Calculated properties

With HSE06, we obtain for the (110) surface of MgRuCoGe (F-43m) (14.6 Å film) a density of states within about 0.2 eV of the Fermi level of 0.357 states/eV per atom.
With PBEsol, we obtain for L21 TiCo2Al a volume of 11.9 Å³/atom.
Calculations on Cd(In) (site 3 of 4) in In2AlP3 (P3m1) (1-in-16 replacement) with LDA (remark: doubtful) yield a net spin moment of the cell of 0.002 μB and a largest spin moment on one atom of 0.000 μB.
Calculations on Zn(Sb) (5-fold site) in stibnite Sb2S3 (1-in-16 replacement) with PET-OMat-S+D3(BJ) (machine-learned potential) yield a substitution energy of 0.08 eV.
With HSE12s, we obtain for a (010) slab of Sc3CoAg2 (Cmmm) (t_film = 13.7 Å) a computed band gap of 0.00 eV.
With r2SCAN+rVV10, we obtain for PdSe6Cl2 (P21/c) a lattice constant a of 4.292 Å, a lattice constant b of 8.492 Å and a lattice constant c of 12.96 Å.
Calculations on Ba2Hf2ZrO8 (C2/m) with OFR2 yield an energy of mixing from Ba2Hf3O8 and Ba2Zr3O8 in the C2/m structure of 4.331 meV/atom.
Calculations on a sheet of TaSn2Se6 (C2/m) (1 layer) with MS-PBEl yield a density of states within about 0.2 eV of the Fermi level of 0.178 states/eV per atom.
Calculations on RuCo2Ni3Cu2 (C2/m) with SevenNet-l3i5 (machine-learned potential) yield a bulk modulus of 222 GPa.
Calculations on Va(Ir)^× in SrIrIn2Ga2 (Pmma) (24-atom supercell) with PBEsol yield a density of states within about 0.4 eV of the Fermi level of 0.313 states/eV per atom.
Calculations on the (101) surface of RuNi4Al5 (P4/mmm) (11.4 Å film) with OFR2 (remark: doubtful: it includes the strain energy of another functional's geometry) yield a surface energy of 2.52 J/m2.
Calculations on Zn2TiSnO6 (R3) with PET-MAD-S 1.6 (machine-learned potential) yield a shear modulus (Hill average) of 86.12 GPa, a Young's modulus (Hill average) of 225.1 GPa, an energy of mixing from ZnTiO3 and ZnSnO3 in the R3c structure of 13.13 meV/atom, a Poisson's ratio (Hill average) of 0.307, a longitudinal speed of sound in a polycrystal of 7.125 km/s and a transverse speed of sound in a polycrystal of 3.762 km/s.